r2SCAN+rVV10 predicts that yttrium–silicon co-doped tetragonal HfO2 (P42/nmc), on 12.5% and 6.25% of cation sites respectively, with 3.12% of O sites vacant as compensation (stress-free, one quasi-random Hf26Y4Si2O62 cell) has a Bader charge of Y (average) of 2.26 e, a Bader charge of Hf (average) of 2.73 e, a Bader charge of Si (average) of 3.31 e and a Bader charge of O (average) of -1.40 e.
rev-vdW-DF2 predicts that Si/Ti-terminated Ti5Si3(0001) with adsorbed SiCl2CH3 (remark: the program warned about an electronic state) has a Bader charge on the adsorbate (net) of -0.82 e, a work-function difference between the surface with and without the adsorbate, one adsorbate per 1.44 nm² of -0.15 eV and a harmonic ν_max of the adsorbate of 3041 cm^-1.
r2SCAN ΔSCF on HSE06 geometries gives the mean line of the regular Si atoms inside the amorphous SiO2 in a stack of SiO2-on-Si3N4 structure (remark: one small model of the interface; the frozen core made Si's shifts 12% too large in test molecules; includes this model's interface dipole) a Si 2p XPS peak shift towards higher binding energy from the average position inside the amorphous Si3N4 of 1.61 eV.
PBE0-D3(BJ)//ωB97X-D3(BJ) predicts that the gas-phase dissociative electron attachment e⁻ + SnH2(NH2) → SnH2⁻ + NH2 (remark: not checked against measurements) has an E_th (thermochemical, 0 K) of 0.87 eV.